Computed values

Ba2SnBi2 in Ibam | SevenNet-l3i5 (machine-learned potential) (remark: doubtful: it relaxed to a cell whose proportions differ from the given one's by over 8%) | volume per atom: 43.7 Å3/atom
VNi3AlGa in P4mm | RPA@r²SCAN (remark: doubtful: it includes the strain energy of another functional's geometry) | formation enthalpy: -0.36 eV atom⁻¹
CsY₅S₈ in C2/m | HSE | calculated band-gap energy: 3.13 eV
Ti₂BiSb₃ in Fmm2 | r²SCAN | lattice parameter a: 5.837 Å | unit-cell edge length b: 9.643 Å | length of lattice vector c: 9.526 Å | density: 8.300 g/cc | mean nearest-neighbor separation: 2.929 Å | d_min(Bi–first shell): 2.941 Å
Ag₂HgSiS₂Se₂ in Fmm2 | revM11 | calculated band-gap energy: 5.65 eV
YbH4As2 in I41/amd | GGA-PBEsol | average electron effective mass: 0.42 m0
CrCu₃ in Pmmn | GGA-PBEsol | net magnetization: 0.00 μB/atom
Be2Zn2S3Se in P3m1 | GGA-PBEsol | elastic tensor component C13: 44.81 GPa | elastic tensor component C33: 173.2 GPa | elastic tensor component C44: 37.38 GPa | Voigt-Reuss-Hill Poisson ratio ν_VRH: 0.278 | longitudinal sound velocity v_l (polycrystalline): 5.953 km/s | speed of sound (shear waves, polycrystal): 3.300 km/s
PbVS3 in Cmc21 | GGA-PBEsol | net magnetization: 0.19 μB/atom
wolframite InTaO4 in P2/c, -3% uniaxial strain along [100] | GGA-PBEsol | wavenumber of the lowest-lying optical phonon at the Brillouin zone centre (negative if imaginary): 105.7 cm-1 | average electronic part of the relative permittivity: 4.938 | isotropically averaged refractive index n(λ → ∞): 2.222
VNbO₅ in P4/nmm | TASK | 50th-percentile optical transition energy: 6.881 eV
BaBi₂Al₂O₇ in R32, -1% uniaxial strain along [0001] | SevenNet-0 (machine-learned potential) | energy relative to the unstrained structure: 0.383 meV per atom | stress along the uniaxial loading direction (positive for tension): -0.665 GPa
Cu2ZnTiS4 in I-4 | optB88-vdW | compression modulus: 81 GPa
Chevrel-phase UMo₆S₈, +1% biaxial strain in the (10-10) plane | SOGGA11 | net magnetization: 0.13 μB/atom
Cd₃Be₂Se₄Te in R3m | HSE | calculated band-gap energy: 0.92 eV
GaInPAs in Pmm2, at 2 GPa | HSE | longest P bond length in the first coordination shell: 2.523 Å | (V − V_0)/V_0: -2.515 %
In₄Al₂Sb₃As₃ in P4̄m2, +2.4% biaxial strain in the (001) plane, other dimensions held | GGA-PBEsol (remark: doubtful) | k at 589 nm: 1.422
NbWTe₄, 2D slab, +1% uniaxial strain in its plane, at right angles to a shortest lattice vector | PET-OMAD-S (machine-learned potential) | energy relative to the unstrained structure: 0.683 meV per atom | σ_2D (uniaxial, tensile positive): 0.591 N/m
FeGeOS in P4/nmm | DFT-LDA | net magnetization: 0.86 μB/atom
diiron silicide in P3̄m1, -0.8% uniaxial strain along [0001] | HSE12 | net magnetization: 1.55 μB/atom
CsVN₂ in Fd3̄m, +0.5% uniaxial strain along [110] | PET-OMat-S+D3(BJ) (machine-learned potential) | energy relative to the unstrained structure: 0.175 meV per atom | stress along the uniaxial loading direction (positive for tension): 0.613 GPa
GeTeF₆ in R3̄ | GGA-PBEsol | wavenumber of the lowest-lying optical phonon at the Brillouin zone centre (negative if imaginary): -249.0 cm-1
Au₃Ni₄ in C2/m | PBEsol+DMFT | highest long-lived on-site d-electron moment in the paramagnetic (PM) phase: 0.437 μ_B | largest instantaneous d-shell magnetic moment: 1.026 μ_B | quasiparticle mass enhancement: 2.911
Co8Mn3AlGa4 in Pm-3m | DFT-LDA (remark: doubtful: it includes the strain energy of another functional's geometry) | formation enthalpy: -0.28 eV atom⁻¹
Pt₂CoRu₅Al₈ in I4/mmm, +1% biaxial strain in the (100) plane | vdW-DF2 | density of electronic states g(E) within roughly 0.4 eV on either side of the Fermi level: 0.484 states/eV per atom
Hf₃Pd₂In₃ in P6̄2m | HSE | density of electronic states g(E) within roughly 0.2 eV on either side of the Fermi level: 0.414 states/eV per atom
zinc-blende beryllium sulfide in F4̄3m, +0.75% biaxial strain in the (111) plane | HSE06+BSE | binding energy E_b of the lowest-energy direct exciton: 0.306 eV | optical gap (lowest bright exciton): 6.296 eV | refractive index at 589 nm including excitonic effects: 2.508
lead iodide, 2D slab, -1% biaxial strain in its plane | DFT-LDA | electron affinity χ: 3.81 eV
Cu4ZnCdSi2S4Se4 in P1 | r²SCAN | lattice parameter a: 6.574 Å | unit-cell edge length b: 6.631 Å | length of lattice vector c: 7.752 Å | density: 4.823 g/cc | mean nearest-neighbor separation: 2.259 Å | d_min(S–first shell): 2.138 Å
Ba₂LaTaO₆ in R3̄ | HSE | average electron effective mass: 0.76 m0
Au₂In₂S₃Te in C2 | SG4 | compression modulus: 29 GPa
La2PbSnO6 in R3 | HSE | calculated smallest valence-to-conduction band gap at the same k-point: 3.978 eV | 50th-percentile optical transition energy: 8.945 eV